Calculations on an Al-for-Zn substitution in zinc blende ZnSe (+1 charge state, T$_d$ symmetry) with HSE06 at r2SCAN's lattice yield an average distance between the defect Al and its 4 neighbouring Se atoms in a supercell of 64 lattice sites sampled at a single k-point of 2.404 Å.